{"formula": "MnTaN", "sg": "P4/nmm", "xc": "DFT-r2SCAN", "cell volume per atom [Å³/atom]": 11.6}
{"formula": "AuTaS3", "sg": "Cmcm", "xc": "DFT-r2SCAN", "cell volume per atom [Å³/atom]": 18.6}